DFT results

crystal  symmetry  system  functional  remark  result  measured
Sr₂SnNbO₆  P4/mmm  -  PBE  -  formation energy -2.46 eV/atom  -
MgZn₃S₄  Cm  -  PBE+D3  -  effective mass of electrons 0.19 m₀  -
MoSTe  R3m  -  GLLB-SC  -  calculated direct band gap 1.667 eV  -
EuPdAgAs₂  P4/nmm  -  MACE-MPA-0 (machine-learned potential)  -  C44 17.32 GPa  -
Sn₃SiO₈  Pmmm  -  HSE06@PBE  -  calculated band gap 2.95 eV  -
Sn₂AsI  R3̄m  under 6 GPa  vdW-DF-cx  -  volume per atom 26.8 Å³/atom  -
Ba₂ZrPbO₆  P4/mmm  (110)-plane biaxial strain: -0.5%  PBE  -  effective mass of electrons 0.30 m₀  -
ZrPtS2Se2  -  sheet  PBEsol  -  calculated band gap 0.63 eV  -
wurtzite aluminium antimonide  -  -  HSE06  -  calculated direct band gap 1.502 eV  AlSb (cubic): smallest direct gap 2.3 eV (4.2 K, at the Γ point)
lead(II) zirconate  Pnma  [010] axis strained by +3%, remaining dimensions unchanged  PET-OMat-S+D3(BJ) (machine-learned potential)  -  total energy per atom referenced to zero strain 9.156 meV per atom; axial stress under uniaxial loading (tensile positive) 6.654 GPa  -
Ba₄SrSn₅O₁₅  P4/mmm  -  MACE-MPA-0 (machine-learned potential)  -  volume per atom 14.5 Å³/atom  -
WSO₆  P4mm  -  PBE  doubtful  effective mass of electrons 0.57 m₀  -
W₃MoS₂Se₆  Pm  uniaxially strained by +3% along [010]  HSE06@PBE  -  calculated band gap 1.26 eV  -
FeNiGe  P63/mmc  -  PET-OMat-S (machine-learned potential)  not the ground state  formation energy -0.15 eV/atom  -
TaSi4C5  R3m  -  PET-OMAD-S (machine-learned potential)  -  formation energy -0.11 eV/atom  -
GeZr₂O₆  C2  -  PBE  -  effective mass of electrons 0.70 m₀  -